Computed values

DFT (r2SCAN) predicts that dilead trioxide in P21/c, monoclinic has a self-trapped electron level depth of 0.77 eV, a self-trapping energy E_ST for electrons of 0.02 eV and a small electron polaron binding energy on a metal or metalloid site of 0.02 eV.